ScAlB$_{2}$N$_{4}$ (P3m1), superlattice with a 1 + 1 repeat / GW (G0W0@PBE) / calculated bandgap energy: 3.10 eV
TiMoSiGe (P3m1), superlattice with a 1 + 1 repeat / r2SCAN meta-GGA / calculated bandgap energy: 0.00 eV
lead dibromide (PbBr$_{2}$) (P4$_{2}$/mnm) / HSE06 hybrid DFT / calculated bandgap energy: 3.40 eV [observed: PbBr2 (Pnma): band gap = 4.23 eV (from exciton spectrum)]
tin(IV) sulfide (SnS$_{2}$), atomically thin sheet / r2SCAN+D3(BJ) / calculated bandgap energy: 1.90 eV
CdSiSeTe$_{2}$, atomically thin sheet, bilayer, 180° twist, Te on top of Si / DFT-LDA / calculated bandgap energy: 0.00 eV
indium(II) telluride (InTe), atomically thin sheet, bilayer, 180° twist, Te on top of Te / HSE06 hybrid DFT / calculated bandgap energy: 1.89 eV
chalcopyrite cadmium germanium diarsenide / HSEsol / calculated bandgap energy: 0.37 eV [observed: band gap = 0.53 eV (chalcopyrite, 298 K)]
molybdenum(IV) telluride (MoTe$_{2}$), atomically thin sheet, bilayer, parallel stacking, Te above a hollow site / HSE06 hybrid DFT / calculated bandgap energy: 1.48 eV
SnPb (P4/nmm), superlattice with a 2 + 2 repeat / DFT (PBE) / calculated bandgap energy: 0.00 eV
Ga2TeSe, sheet, two layers, parallel, Te over Ga / HSE06 hybrid DFT / calculated bandgap energy: 1.69 eV
AsSbSe$_{2}$Te, atomically thin sheet, bilayer, 180° twist, Se on top of Te / PBE+D3(BJ) (remark: doubtful: the k-points may have missed a band edge, or a crossing of bands) / calculated bandgap energy: 0.48 eV
MoSSe, atomically thin sheet, bilayer, parallel stacking, Se above a hollow site / HSE06 hybrid DFT / calculated bandgap energy: 1.38 eV
CuAu-ordered Ga$_{2}$SbAs, superlattice with a 1 + 1 repeat / DFT (PBE) / calculated bandgap energy: 0.00 eV [observed: GaAs0.5Sb0.5 (alloy, F-43m): band gap = 0.81 eV]
Al2InGaP2As2 (P3m1), 3 + 3 superlattice / DFT-LDA / calculated bandgap energy: 0.69 eV
InAlN$_{2}$ (P3m1) / r2SCAN meta-GGA / calculated bandgap energy: 1.27 eV [observed: Al0.5In0.5N (alloy, wurtzite, P63mc): optical gap = 2.56 eV (film, sputtered on sapphire, degenerate n-type 10^20-10^21 cm-3, Burstein-Moss shifted)]
GeSb2Se4, sheet / DFT-LDA (remark: doubtful: the gap is so narrow that the bands may be crossed or inverted) / calculated bandgap energy: 0.06 eV
Si$_{3}$Sn (P3m1) / DFT (PBEsol) / calculated bandgap energy: 0.00 eV
InGaSTe, atomically thin sheet, bilayer, 180° twist, S on top of Ga / DFT-LDA / calculated bandgap energy: 0.89 eV
diindium tritelluride (In$_{2}$Te$_{3}$), atomically thin sheet, bilayer, 180° twist, Te on top of Te / PBEsol+D3 / calculated bandgap energy: 0.00 eV
WSeTe, atomically thin sheet, bilayer, 180° twist, Te on top of Se / r2SCAN+rVV10 / calculated bandgap energy: 0.87 eV
GeSb2STe3, sheet / HSEsol / calculated bandgap energy: 0.44 eV
platinum(IV) selenide (PtSe$_{2}$), atomically thin sheet / DFT-LDA / calculated bandgap energy: 1.35 eV
SiSe2 (Ibam) / vdW-DF-cx / calculated bandgap energy: 1.45 eV [observed: SiSe2 (phase not stated): band gap = 2.4 eV]
Cd$_{2}$MgZnTe$_{4}$ (I$\bar{4}$), superlattice with a 1 + 1 repeat / DFT (PBEsol) / calculated bandgap energy: 1.17 eV
TiVGe$_{2}$ (Immm) / DFT (PBEsol) / calculated bandgap energy: 0.00 eV
thallous oxide (Tl$_{2}$O), atomically thin sheet / HSE06@PBE / calculated bandgap energy: 1.47 eV
InGaAsP (Pmm2) / GW (G0W0@PBE) / calculated bandgap energy: 0.92 eV
zirconium(I) chloride (ZrCl), atomically thin sheet, bilayer, 180° twist, Cl on top of Cl / DFT (PBEsol) / calculated bandgap energy: 0.00 eV
In2SeS, sheet / DFT-LDA / calculated bandgap energy: 1.56 eV
lithium orthothiophosphate (Li$_{3}$PS$_{4}$) (I$\bar{4}$2m) / WC / calculated bandgap energy: 2.72 eV
Y$_{2}$TaNbO$_{8}$ (P2), superlattice with a 1 + 1 repeat / SCAN / calculated bandgap energy: 3.98 eV
Ge$_{4}$S$_{2}$TeSe (Pm), superlattice with a 3 + 3 repeat / r2SCAN meta-GGA / calculated bandgap energy: 0.77 eV